hBN with C on B(0,-1) B(0,0) B(1,0) N(-1,-2) N(0,-1) N(0,-2) / PBE / HR parameter S: 1.80 / permanent dipole difference of the optical transition: 12.2 D / E_triplet − EGS: 1.43 eV